TaTiGeSi3 (C2); DFT-r2SCAN; average distance from the Ta site to its 10 nearest neighbors: 2.720 Å